First-principles data

Task: estimate the harmonic transition-state theory on r²SCAN+rVV10//rev-vdW-DF2 result for scission of surface-bound Mo(PF3)6 into surface-bound Mo(PF3)5 and PF3 on Mo(110) (remark: the same calculation in rev-vdW-DF2 missed its lab check on barriers; only an estimate, as no saddle converged; a reactant or product has no intact minimum; further bonds break past the saddle).
Answer: log10 of the reactive sticking probability at 300 °C -7.9

Q: What does harmonic transition-state theory on r²SCAN+rVV10//rev-vdW-DF2 give for the step Ru(acac)2(CO)2* → Ru(CH3C(O)CHC(CH2)O)(acac)(CO)2* + H* on the (0001) face of ruthenium precovered by 5.0 O atoms per nm² (1.59 nm² cell, acac: acetylacetonate) (remark: the same calculation in rev-vdW-DF2 missed its lab check on clean surfaces' barriers; any barrier to entering the layer is left out; may be too fast, as any rise to the separated fragments isn't counted)?
A: The log10(reaction probability per collision from the gas) at 300 °C, site blocking by the layer ignored is 0.0.

Q: What does harmonic transition-state theory on rev-vdW-DF2 give for the reaction Rh(CH2CHCH2)(CO)2* → Rh(CO)2* + CH2CHCH2* on Rh(111) precovered with 6.0 NH per nm² (1.01 nm² cell) (remark: this method missed its lab check on clean surfaces' barriers; the barrier may be too high, as the path starts above the reactants' lowest state; the layer rearranges into a higher form than its reference, and a lower one may exist; DFT didn't follow the whole path; may be too fast, as any rise to the separated fragments isn't counted)?
A: The log10(reaction probability per collision from the gas) at 300 °C, site blocking by the layer ignored is 0.0.

Q: What does harmonic transition-state theory on optB88-vdW//rev-vdW-DF2 give for N2O(ads) → NO(ads) + N(ads) on acetylacetonate-covered Ir(111) (3.1 ligands/nm²) (1.61 nm² cell, acac: acetylacetonate) (remark: the same calculation in rev-vdW-DF2 missed its lab check on clean surfaces' barriers; the layer has a lower arrangement that the search missed; the barrier may be far too high, as the path may not begin at the reactant's lowest pose; the search may have missed a lower arrangement of the layer)?
A: The log10(reaction probability per collision from the gas) at 300 °C, site blocking by the layer ignored is -4.4.